Calculated properties

LuNiCu4 (No. 216) | DFT-r2SCAN | cell volume per atom: 13.4 Å³/atom